DFT results

| crystal | system | theory | d_min(H_ads-Al_surf) [Å] | largest Δd(Si-H) on adsorption [Å] |
|---|---|---|---|---|
| SiHMe3 adsorbed on bare Al(111) | coverage 0.91 per nm², intact | r2SCAN+rVV10 | 2.01 | 0.029 |